Computed values

GW (G0W0 from r2SCAN) predicts that a (11-20)-oriented CScSeY surface (space group R3m) (film thickness 3.6 Å) has a theoretical E_gap of 2.46 eV.